First-principles data

ordered Hf0.5Zr0.5O2 (P2_1/c) was studied in hybrid DFT (HSE06), where its calculated band gap equals 5.4 eV.
Within DFT (r2SCAN), Zr6PdZn (I4/mmm) is found to have a net magnetization of 0.0 Bohr magnetons per atom.
The (011) surface of N2O (Pnma) was studied in r²SCAN+rVV10, where its E_surf equals 0.1 J/m².
chalcopyrite CuGaS2 (I-42d) was studied in r²SCAN's bands fitted to HSE06's (with spin-orbit coupling), where its SOC-included HSE06 gap of the input bands equals 2.15 eV.
Within HSEsol, Sr7Mo4O19 (C2/m) is found to have a calculated smallest direct gap of 3.58 eV, a volumetric mass density of 5.67 g/cc and an E_hull (compound itself excluded from the hull) of 7 meV/atom.
Within r²SCAN+rVV10, from the Fermi surface, Ba5Zn6 (Cmmm) is found to have a directionally averaged Drude plasma energy of 2.49 eV.
Within DFT (r2SCAN), Hf3BN2 (Cmcm) is found to have an electrical resistivity at 300 K of 28 μΩ-cm.
Bi2Te3 (C2/m) was studied in optB86b-vdW, where its formation energy from the elements equals -0.2 eV/atom. When Bi2Te3 (rhombohedral, R-3m) is measured, the formation enthalpy is -18.7 kcal/mol (298 K).
Within r²SCAN+rVV10, Sn2WO5 (P21/c) is found to have a cell volume per atom of 16 Å^3/atom.
Within DFT (r2SCAN), Sc4PtTe (Pnma) is found to have a volumetric mass density of 6.36 g/cc, an E_hull (compound itself excluded from the hull) of 10 meV/atom, an E_coh of 4.99 eV/atom and a density of states at the Fermi energy of 0.74 per eV per atom.
Within r²SCAN+rVV10, AgBiS (Pnma) is found to have a cell volume per atom of 28 Å^3/atom.
BaH(OH) (P4/nmm) was studied in G0W0 from r²SCAN (with r²SCAN's spin-orbit coupling added), where its calculated smallest direct gap from G0W0 with spin-orbit coupling equals 5.04 eV and its smallest vertical gap minus band gap by single-shot GW including spin-orbit effects equals 0.00 eV.
ordered Sn0.125Si0.875 (P-43m) (wavelength: 580, thickness: 600, diameter: 10, bias: 0.5, gap: HSE06, bands: semilocal) was studied in HSE06, with r²SCAN's spin-orbit correction, where its calculated absorber energy bandgap (E_g) in the photodiode equals 0.66 eV.
Within DFT (r2SCAN), Ga4GeSb2Se (I-42m) is found to have an ε_∞ of 14.80, a frequency of the softest optical mode at the Brillouin-zone center of 62 cm⁻¹, a maximum zone-center phonon frequency with LO-TO splitting of 268 cm⁻¹ and a dielectric factor 1/ε∞ − 1/ε0 in the Fröhlich coupling of 0.01106.
FeCo5 (P-3m1) was studied in DFT (r2SCAN), where its maximum on-site magnetic moment equals 2.97 μB, its spontaneous magnetization equals 2.17 T, its modulus of the electron spin polarization P(E_F) equals 65 % and its energy advantage of parallel spin alignment over the best alternative arrangement equals 189 meV per magnetic atom.
body-centered cubic Ta (spin polarization neglected) was studied in DFT (r2SCAN), where its volumetric mass density equals 16.65 g/cc, its E_coh equals 7.96 eV/atom and its density of states at the Fermi energy equals 1.226 per eV per atom. When Ta (Im-3m) is measured, the density is 16.6 g/cm³ (bulk) and the cohesive energy is 8.02 eV per atom (sublimation energy).
Y4SbTe3 (Pm-3m) was studied in Meep, on r²SCAN, where its wire-grid polarizer extinction ratio at 365 nm equals 14.8 dB and its WGP transmittance at 365 nm equals 72 %.
TmHg5 (Cmmm) was studied in DFT (r2SCAN), where its cell volume per atom equals 23 Å^3/atom.
Within r²SCAN+rVV10, the (21-31) facet of ordered In1.5Ga0.5O3 (R-3) is found to have an E_vac − E_VBM of 6.2 eV.
RbLaCdTe3 (Cmcm) was studied in r²SCAN+rVV10, where its net magnetization equals 0.0 Bohr magnetons per atom.
Within DFT (r2SCAN), the (011) facet of IrGeAs (Pmn2_1) is found to have an E_surf of 1.6 J/m².
Within r²SCAN+rVV10, Ni6Sn2Sb (I4mm) is found to have a calculated band gap of 0.0 eV.
Nb3TeI7 (R3m) was studied in r²SCAN+rVV10, where its cell volume per atom equals 33 Å^3/atom.
Within DFT (r2SCAN), Hf5Zr2N2 (C2/m) is found to have a volumetric mass density of 11.20 g/cc, an E_hull (compound itself excluded from the hull) of 99 meV/atom, an E_coh of 6.70 eV/atom and a density of states at the Fermi energy of 0.86 per eV per atom.